compound	case	method	remark	valence-band shift ΔE$_{v}$ relative to the undoped crystal, aligned at the host cores [eV]	remaining spectral weight at the top of the valence band [%]	proportion of the VBM wavefunction residing on S [%]	ΔE$_{CBM}$ (doped minus undoped, host cores aligned) [eV]	band-unfolding weight of the CBM state [%]	S-projected weight of the conduction-band edge [%]
2H-stacked WSe$_{2}$ (P63/mmc) in which sulfur substitutes for 2.08% of the selenium atoms (impurity density 6.7×10²⁰ cm⁻³)	periodically doped bulk layered solid, neutral dopants, cell held at the pristine r2SCAN+rVV10 size and shape, no spin-orbit interaction	HSE06 on r2SCAN+rVV10 geometries	not checked against measurements	0.006	100	0.7	0.009	100	0.4